Calculations on LuSi (space group Cmcm) (0.2 at.% excess Lu) with RPBE + dilute-defect thermodynamics (remark: the same calculation in r2SCAN missed its lab check on diffusion in compounds) yield an effective activation energy for diffusion via Lu vacancies along the b axis at 300 °C (formation + migration) of 6.19 eV, a Q_eff for Lu interstitial-mediated diffusion, ∥ b, 300 °C (E_f + Em) of 6.40 eV and a Q_eff for Si interstitial-mediated diffusion, ∥ b, 300 °C (E_f + Em) of 6.09 eV.